First-principles data

Calculations on Zn vacancy migration in BaZnO2 (barium zinc oxide) (P3121) (ion charge: 2, path: the easiest) with r²SCAN on a learned potential's paths yield a migration barrier of 2.19 eV.
With r²SCAN, we obtain for interstitial C diffusion in Si3N4 (trisilicon tetranitride) (β-phase, doubly negative) (remark: this method missed its lab check) a migration energy along the [0 0 1] direction of 1.68 eV.
Calculations on interstitial Pd diffusion in SiC (carborundum) (3C, singly positive, unpaired electrons: 1) with r²SCAN (remark: this method missed its lab check) yield a migration barrier in all three dimensions of 1.50 eV.
With r²SCAN+rVV10 on a learned potential's paths, we obtain for interstitial Ag diffusion in AgP2Se6V (P1) (ion charge: 1, path: the easiest) a migration barrier of 0.45 eV.